First-principles data

According to HSEsol+SOC, AgInGa5 (space group P4/mmm) (-2.4% biaxial strain in the (110) plane) has a volume of 19.3 Å³/atom.